Computed values

formula, space group, system, theory, remark, result
Y2IrPdC, P4/mmm, "Lu substituting for Y, 1 in 12", vdW-DF-cx, doubtful: it includes the strain energy of another functional's geometry, substitution energy 0.1 eV
tetragonal DyAgTe2(100) surface, P-42_1m, 3.5 Å film, LDA, -, net magnetic moment 1.2 μB per atom
Ga7P2As3Sb2, P1, "Be substituting for Ga (site 7 of 7), 1 in 14", r2SCAN, -, substitution energy 0.5 eV
tetragonal CuHg2BSe4, I-4, "Al substitutional on B, 1 in 5", N12, -, substitution energy -1.6 eV
cubic MgMnRhPt(110) surface, F-43m, 8.6 Å film, HSE06, -, work function 4.2 eV
C14 MgIr2, -, -, rev-vdW-DF2, -, density of states within about 0.4 eV of the Fermi level 0.739 states/eV per atom
tetragonal RhSn2, I4/mcm, "In substitutional on Sn, 1 in 16", r2SCAN, -, substitution energy -0.1 eV
tetragonal Y2CoZn(110) surface, P4/mmm, 9.6 Å film, BLYP, -, work function 2.3 eV